Computed values

1. wurtzite GaN, Cu substituting for Ga, charge -1, spin 1/2, about Cs symmetry, nucleus: Ga with 4 N at 1.92 to 1.97 Å, 3.14 Å from the atom with the most spin, mean of 2 alike: r²SCAN on HSE06 geometries quadrupole coupling eQVzz/h of ⁶⁹Ga -8.88 MHz, net spin on the atom (in its Voronoi cell) 0.001 electrons
2. beta-Ga2O3 (space group C2/m), Na on Ga's site, charge -1, spin 1/2, on the Ga site with 6 O at a mean 2.00 Å, about C1 symmetry, nucleus: Ga with 6 O at 1.94 to 2.07 Å, 4.45 Å from the atom with the most spin: PBEsol on HSE06 geometries quadrupole coupling eQVzz/h of ⁶⁹Ga 11.7 MHz, net spin on the atom (in its Voronoi cell) 0.001 electrons